DFT results

crystal, symmetry, method, "E_mix (ref. CdHg4Se5 and CdHg4S5, both I-4) [meV per atom]"
CdHg4SeS4, P1, r2SCAN, 2.715